Computed values

According to r²SCAN+rVV10, a-In0.77Si0.17Ge0.06O1.615 (remark: a learned potential made the glass) has a density ρ of 6.011 g cm⁻³, a tensile modulus of 94.2 GPa, an average cation coordination number of 5.28, an average bond distance of 2.070 Å and a formation energy per atom of -2.01 eV atom⁻¹. According to r²SCAN with HSE06's shift, a-B–N–H (49 at.% B, 21 at.% N and 30 at.% H, density 2.651 g/cm³) (remark: a learned potential made the glass; this method failed a lab check: refractive index) has an index of refraction at 633 nm of 2.736. According to HSE06 hybrid DFT, a-Ga11Ge25Sb13Te51 (remark: a learned potential made the glass) has a calculated electronic gap not counting tail states of 1.31 eV. At the r²SCAN+rVV10 level, a-Nb0.21Te0.79O2.105 (remark: a learned potential made the glass) shows a density ρ of 5.355 g cm⁻³, a tensile modulus of 51.8 GPa, an average cation coordination number of 4.42, an average bond distance of 1.967 Å and a formation energy per atom of -1.51 eV atom⁻¹. According to r2SCAN meta-GGA, a-HfSrSiOxNy (Hf:Sr:Si = 58:23:19, O:N = 94:6) (remark: a learned potential made the glass) has a static relative permittivity of 14.7. According to r²SCAN+rVV10, amorphous Sb10Te90 (remark: a learned potential made the glass) has a tensile modulus of 20.1 GPa and a formation energy per atom of 0.0925 eV atom⁻¹. At the r²SCAN+rVV10 level, a-Hf0.44Ti0.37La0.19O1.905 (remark: a learned potential made the glass) shows a density ρ of 6.728 g cm⁻³, a tensile modulus of 108 GPa, an average cation coordination number of 6.16, an average bond distance of 2.129 Å and a formation energy per atom of -3.60 eV atom⁻¹. According to r²SCAN+rVV10, amorphous Al50Si30Li20 oxide (remark: a learned potential made the glass) has a density ρ of 2.659 g cm⁻³, a tensile modulus of 95.3 GPa, an average cation coordination number of 4.15, an average bond distance of 1.789 Å and a formation energy per atom of -3.03 eV atom⁻¹. At the r²SCAN with HSE06's shift level, amorphous Si54N33C13 at 2.894 g/cm³ (remark: a learned potential made the glass; this method failed a lab check: refractive index) shows an index of refraction at 633 nm of 2.699. According to r2SCAN meta-GGA, a-Si–C–N–H (20 at.% Si, 26 at.% C, 14 at.% N and 40 at.% H, density 2.172 g/cm³) (remark: a learned potential made the glass) has a static relative permittivity of 6.07. According to r2SCAN meta-GGA, a-Hf0.79Te0.21O2 (remark: a learned potential made the glass) has a static relative permittivity of 18.2. According to r²SCAN+rVV10, a-Hf0.8Ta0.15Zr0.05O2.075 (remark: a learned potential made the glass) has a density ρ of 9.182 g cm⁻³, a tensile modulus of 141 GPa, an average cation coordination number of 6.45, an average bond distance of 2.091 Å and a formation energy per atom of -3.62 eV atom⁻¹. At the a learned potential level, amorphous As24Sb23Ge11.5S41.5 shows a density ρ of 4.051 g cm⁻³, a number density of atoms of 36.06 atoms/nm³ and an average CN of 2.737. According to r²SCAN+rVV10, a-Ti0.6Zr0.4O2 (remark: a learned potential made the glass) has a density ρ of 4.639 g cm⁻³, a tensile modulus of 132 GPa, an average cation coordination number of 6.16, an average bond distance of 2.034 Å and a formation energy per atom of -3.45 eV atom⁻¹. At the r²SCAN with HSE06's shift level, amorphous In74W18Zn8 oxide (remark: a learned potential made the glass) shows a calculated Tauc band gap of 3.07 eV and an index of refraction at 633 nm of 2.094. At the r²SCAN with HSE06's shift level, a-Ga29Se8Te63 (remark: a learned potential made the glass; this method failed a lab check: Tauc gap, between like materials) shows a calculated Tauc band gap of 0.798 eV. According to r2SCAN meta-GGA, amorphous Hf70Sr30 oxide (remark: a learned potential made the glass) has a static relative permittivity of 17.0. At the r²SCAN+rVV10 level, a-SiBOxNy (Si:B = 80:20, O:N = 74:26) (remark: a learned potential made the glass) shows a density ρ of 2.308 g cm⁻³, a tensile modulus of 88.3 GPa, an average cation coordination number of 3.77, an average bond distance of 1.620 Å and a formation energy per atom of -2.32 eV atom⁻¹. According to r2SCAN meta-GGA, a-Ta0.38Zr0.33Ti0.29O2.19 (remark: a learned potential made the glass) has a static relative permittivity of 24.4. According to r²SCAN+rVV10, a-Ga28Ge16Te56 (remark: a learned potential made the glass) has a density ρ of 5.364 g cm⁻³, a tensile modulus of 30.8 GPa, a mean coordination number (MCN) of 3.13, an average bond distance of 2.666 Å and a formation energy per atom of -0.178 eV atom⁻¹. At the r2SCAN meta-GGA level, a-Al0.46Hf0.21Ti0.18Mg0.15O1.62 (remark: a learned potential made the glass) shows a static relative permittivity of 15.7. According to r2SCAN meta-GGA, a-As30Ge27Se43 (remark: a learned potential made the glass) has a static relative permittivity of 12.0. At the r2SCAN meta-GGA level, amorphous Ta2O5-WO3-TiO2 (molar ratio 42.9:41.4:15.7) (remark: a learned potential made the glass) shows a static relative permittivity of 17.2. According to r²SCAN+rVV10, amorphous Zn35Ga32Al22Sn11 oxide (remark: a learned potential made the glass) has a density ρ of 5.114 g cm⁻³, a tensile modulus of 119 GPa, an average cation coordination number of 4.63, an average bond distance of 1.931 Å and a formation energy per atom of -2.12 eV atom⁻¹.